Computed values

## interstitial H in amorphous In-Zn oxide (In:Zn = 1:2), 156-atom sample no. 1, Fermi level at the conduction band minimum, against ½H2
DD-PBE0 results
remark: a learned potential made the glass; not checked against measurements
minimum formation energy among the sites for charge +1: -0.82 eV
formation energy at the most stable site in charge state -1 (hydride only at charge -1): 0.66 eV

## amorphous oxide with a metal composition of In:Ga:Zn = 3:1:2, Zn atom (bonded to 4 O at 1.93 to 2.02 Å), undefected host, quenched structure no. 4
LAK on r²SCAN geometries results
remark: such values missed their lab check; a learned potential made the glass
zinc-67 quadrupolar coupling C_Q: 17.1 MHz

## hydroxylated monoclinic HfO2(001) surface with a bridging OH density of 7.6 nm⁻², reaction O-H* + ZnEt2 → O-ZnEt* + C2H6 (first ligand exchange), A = 1.06 nm² per surface cell
transition-state theory on rev-vdW-DF2//r²SCAN+rVV10 results
remark: r2SCAN+rVV10 missed its lab check on barriers
decadic logarithm of the rate per available site in 1/s, from the gas phase over the barrier, at 1 Torr and 100 °C: 3.9
decadic logarithm of the rate per available site in 1/s, from the gas phase over the barrier, at 1 Torr and 200 °C: 3.0
decadic logarithm of the rate per available site in 1/s, from the gas phase over the barrier, at 1 Torr and 300 °C: 2.4
decadic logarithm of the rate per available site in 1/s, from the gas phase over the barrier, at 1 Torr and 400 °C: 2.0
lg(k/s⁻¹), adsorbed state → TS, at 100 °C: 6.7
lg(k/s⁻¹), adsorbed state → TS, at 200 °C: 7.9

## TaPt2 (Cmcm, #63), r2SCAN-relaxed structure, c < b < a
r²SCAN + spin-orbit coupling + Boltzmann transport with a constant mean free path results
remark: the same calculation in r2SCAN missed its lab check
apparent carrier conc. n_Hall at 295 K (from magnitude of avg. RH): 5.31 ×10²² cm⁻³
Hall-effect mobility at 295 K per nm of carrier mean free path: 0.704 cm²/(V s)

## gaseous CFBr3, name: tribromofluoromethane
ωB97X-D3(BJ) results
Hirshfeld partial charge on carbon: 0.05 e
Hirshfeld partial charge on fluorine: -0.06 e
Hirshfeld (stockholder) charge of each Br atom: 0.00 e

## cyclo[C(CH3)(SiH3)CHCHCHCH] adsorbed on Sc/Si-terminated ScSi(010) (axes c < a < b)
rev-vdW-DF2 results
remark: the program warned about an electronic state
shortest Si-Sc distance (adsorbate Si, surface Sc): 2.73 angstrom
shortest H-Sc distance (adsorbate H, surface Sc): 1.99 angstrom
shortest C-Sc distance (adsorbate C, surface Sc): 2.62 angstrom
longest intra-adsorbate C-C bond length: 1.56 angstrom
adsorbate C–Si bond length: 1.97 angstrom
length of the longest Si-H bond within the adsorbed species: 1.71 angstrom

## ruthenium aluminide (RuAl) (Pm-3m, #221), randomly located carbon interstitial defects (C_i), concentration of 2.8 per 100 host sites
r²SCAN on PBEsol geometries results
Fermi-level DOS per atom: 0.67 states/(eV atom)

## gaseous ZrCl3(StBu)
PBE0-D3(BJ) results
shortest Zr-Cl distance, centre to ligand: 2.320 angstrom
longest center-to-ligand Zr-Cl distance: 2.336 angstrom
Zr-S bond length (central atom to ligand): 2.387 angstrom
q_IAO of the central Zr: 1.19 e
Bader charge of the central Zr atom: 2.29 e